Computed values

Crystal, Space group, System, Functional, "Phonon thermal conductivity κ_ph in the direction where it is highest, from the Boltzmann equation with r2SCAN at room temperature [W/(m K)]", "Average LTC at room temperature excluding isotope scattering, from r2SCAN Boltzmann transport calculations [W/(m K)]", r2SCAN BTE 4ph share of heat-carrying phonon scattering at room temperature [%], "Phonon mean free path at which the normalized cumulative κ_L reaches 0.5 (BTE with r2SCAN, T = 300 K) [nm]", r2SCAN phonon thermal conductivity in the a direction at room temperature from Boltzmann transport theory [W/(m K)], BTE-calculated b-direction phonon thermal conductivity κ_ph at room temperature in r2SCAN [W/(m K)]
Si3C2S2, "P-4m2, No. 115", temperature: 300, r2SCAN+D4, 163.57, 120.24, 3.9, 212.7, 163.57, 163.57